Computed values

| Compound | Symmetry | Theory | Computed Eg (direct) [eV] |
|---|---|---|---|
| alpha-Zn2V2O7 | C2/c | r2SCAN0 | 5.392 |